DFT results

| compound | space group | case | theory | remark | result |
|---|---|---|---|---|---|
| NbMo$_3$S$_2$Se$_6$ | P3m1, trigonal | Vac$_{S}^{0}$ (site 1 of 2), simulation box of 36 atoms | r²SCAN+rVV10 | - | average outward breathing displacement of the defect's nearest neighbours 0.058 angstrom; largest displacement of a host atom 0.151 angstrom |
| Ti3Co4Ni2Al3 | P4mm | neutral Co-on-Ni antisite (13-fold site), 48-atom cell | PBEsol | - | average outward breathing displacement of the defect's nearest neighbours -0.002 angstrom; largest displacement of a host atom 0.292 angstrom |
| LaSc$_3$O$_6$ | R3, rhombohedral | Vac$_{La}^{0}$, simulation box of 40 atoms | HSE06 | - | average outward breathing displacement of the defect's nearest neighbours 0.101 angstrom; largest displacement of a host atom 0.293 angstrom |
| Mg3ScNi4 | P4/mmm | neutral Ni vacancy (next to 8 Mg and 6 Ni), 32-atom cell | r²SCAN | - | average outward breathing displacement of the defect's nearest neighbours 0.006 angstrom; largest displacement of a host atom 0.116 angstrom |
| Mg$_2$IrCuO$_6$ | R3, rhombohedral | Vac$_{Mg}^{0}$ (site 1 of 2), simulation box of 40 atoms | r²SCAN | - | average outward breathing displacement of the defect's nearest neighbours 0.077 angstrom; largest displacement of a host atom 0.148 angstrom |
| Al$_3$PAs$_2$ | C2, monoclinic | Vac$_{P}^{0}$, simulation box of 48 atoms | r²SCAN | - | average outward breathing displacement of the defect's nearest neighbours -0.209 angstrom; largest displacement of a host atom 0.341 angstrom |
| InGa3Al3N7 | R3m | neutral Al vacancy (site 1 of 3), 42-atom cell | r²SCAN | - | average outward breathing displacement of the defect's nearest neighbours 0.286 angstrom; largest displacement of a host atom 0.328 angstrom |
| Co2PdNiTe6 | R3 | neutral Co vacancy (next to 1 Pd and 6 Te), 30-atom cell | PBEsol | - | average outward breathing displacement of the defect's nearest neighbours -0.031 angstrom; largest displacement of a host atom 0.119 angstrom |
| RbTl$_2$InBr$_4$ | P2/m, monoclinic | Vac$_{In}^{0}$, simulation box of 32 atoms | PBEsol | - | average outward breathing displacement of the defect's nearest neighbours 0.187 angstrom; largest displacement of a host atom 0.409 angstrom |
| Ba2CuO2F | R-3m | neutral Ba vacancy, 42-atom cell | r²SCAN | - | average outward breathing displacement of the defect's nearest neighbours 0.311 angstrom; largest displacement of a host atom 0.364 angstrom |
| SnSi$_3$C$_2$Ge$_2$ | P3m1, trigonal | Vac$_{Sn}^{0}$ (site 2 of 2), simulation box of 48 atoms | r²SCAN | - | average outward breathing displacement of the defect's nearest neighbours -0.143 angstrom; largest displacement of a host atom 2.361 angstrom |
| Rh$_3$CuAl$_4$ | Pmmm, orthorhombic | Al$_{Rh}^{0}$ (site 1 of 2), simulation box of 32 atoms | r²SCAN | - | average outward breathing displacement of the defect's nearest neighbours 0.105 angstrom; largest displacement of a host atom 0.146 angstrom |
| CdO | I4/m, tetragonal | Vac$_{O}^{0}$, simulation box of 24 atoms | r²SCAN | - | average outward breathing displacement of the defect's nearest neighbours -0.151 angstrom; largest displacement of a host atom 0.366 angstrom |
| Y$_2$ZrZn$_3$ | P$\bar{3}$m1, trigonal | Zr$_{Y}^{0}$, simulation box of 36 atoms | r²SCAN | doubtful: the result may have an error that comes from the set-up or the analysis | average outward breathing displacement of the defect's nearest neighbours -0.055 angstrom |
| Ge$_2$BiSbSe$_5$ | Cm, monoclinic | Bi$_{Ge}^{0}$ (site 1 of 2), simulation box of 36 atoms | r²SCAN | - | average outward breathing displacement of the defect's nearest neighbours 0.073 angstrom; largest displacement of a host atom 0.156 angstrom |
| Cr$_2$TiO$_4$ | Fddd, orthorhombic | Vac$_{Cr}^{0}$, simulation box of 28 atoms | HSE06 | - | average outward breathing displacement of the defect's nearest neighbours 0.164 angstrom; largest displacement of a host atom 0.621 angstrom |
| LiH$_3$Se$_2$O$_6$ | P1, triclinic | Vac$_{H}^{0}$ (site 2 of 3), simulation box of 72 atoms | HSE06 | - | average outward breathing displacement of the defect's nearest neighbours 0.161 angstrom; largest displacement of a host atom 0.355 angstrom |
| Sc$_2$MnPt$_9$ | P4/mmm, tetragonal | Vac$_{Pt}^{0}$ (site 4 of 4), simulation box of 24 atoms | r²SCAN | - | average outward breathing displacement of the defect's nearest neighbours -0.030 angstrom; largest displacement of a host atom 0.093 angstrom |
| CuCdAlS3 | Cm | neutral Cd vacancy, 36-atom cell | PBEsol | - | average outward breathing displacement of the defect's nearest neighbours -0.166 angstrom; largest displacement of a host atom 0.223 angstrom |
| Fe2B2O5 | P-1 | neutral O vacancy (site 2 of 5), 36-atom cell | PBEsol | - | average outward breathing displacement of the defect's nearest neighbours -0.162 angstrom; largest displacement of a host atom 0.739 angstrom |
| ordered InAs$_{0.75}$Sb$_{0.25}$ | I$\bar{4}$2m, tetragonal | As$_{Sb}^{0}$, simulation box of 32 atoms | r²SCAN | - | average outward breathing displacement of the defect's nearest neighbours -0.125 angstrom; largest displacement of a host atom 0.126 angstrom |
| ordered Ta$_{0.1875}$Nb$_{0.8125}$ | Amm2, orthorhombic | Nb$_{Ta}^{0}$ (next to 6 Nb and 2 Ta), simulation box of 32 atoms | r²SCAN | - | average outward breathing displacement of the defect's nearest neighbours -0.010 angstrom; largest displacement of a host atom 0.026 angstrom |
| Al$_8$P$_3$As$_4$Sb | Pm, monoclinic | Al$_{Sb}^{0}$, simulation box of 64 atoms | HSE06 | - | average outward breathing displacement of the defect's nearest neighbours -0.087 angstrom; largest displacement of a host atom 0.468 angstrom |
| Mg$_4$Ni$_5$Sn$_6$ | Cm, monoclinic | Vac$_{Mg}^{0}$ (site 3 of 4), simulation box of 45 atoms | r²SCAN | - | average outward breathing displacement of the defect's nearest neighbours -0.056 angstrom; largest displacement of a host atom 0.057 angstrom |
| CaCu$_4$In | F$\bar{4}$3m, cubic | In$_{Cu}^{0}$, simulation box of 24 atoms | r²SCAN | - | average outward breathing displacement of the defect's nearest neighbours 0.077 angstrom; largest displacement of a host atom 0.092 angstrom |
| In$_7$P$_3$As$_3$Sb | Imm2, orthorhombic | Sb$_{P}^{0}$ (site 2 of 3), simulation box of 28 atoms | r²SCAN | - | average outward breathing displacement of the defect's nearest neighbours 0.179 angstrom; largest displacement of a host atom 0.185 angstrom |
| ScTaRuIr | F$\bar{4}$3m, cubic | Vac$_{Ta}^{0}$, simulation box of 32 atoms | r²SCAN | - | average outward breathing displacement of the defect's nearest neighbours 0.123 angstrom; largest displacement of a host atom 0.150 angstrom |
| RuAsO$_4$ | I4$_1$md, tetragonal | Vac$_{Ru}^{0}$, simulation box of 24 atoms | r²SCAN | - | average outward breathing displacement of the defect's nearest neighbours 0.061 angstrom; largest displacement of a host atom 0.114 angstrom |
| Ru$_3$CoRh$_2$Al$_6$ | Cmmm, orthorhombic | Vac$_{Ru}^{0}$ (site 1 of 2), simulation box of 36 atoms | r²SCAN | - | average outward breathing displacement of the defect's nearest neighbours -0.015 angstrom; largest displacement of a host atom 0.031 angstrom |
| Y$_2$Sc$_3$AlN$_6$ | Pm, monoclinic | Y$_{Sc}^{0}$ (site 1 of 3), simulation box of 24 atoms | r²SCAN | - | average outward breathing displacement of the defect's nearest neighbours 0.067 angstrom; largest displacement of a host atom 0.090 angstrom |
| Y$_5$InAl$_2$ | Fmmm, orthorhombic | Vac$_{Y}^{0}$ (9-fold site), simulation box of 32 atoms | r²SCAN | - | average outward breathing displacement of the defect's nearest neighbours -0.070 angstrom; largest displacement of a host atom 0.343 angstrom |
| Al$_2$C | P6$_3$/mmc, hexagonal | Al$_{C}^{0}$, simulation box of 54 atoms | r²SCAN | - | average outward breathing displacement of the defect's nearest neighbours 0.360 angstrom; largest displacement of a host atom 0.362 angstrom |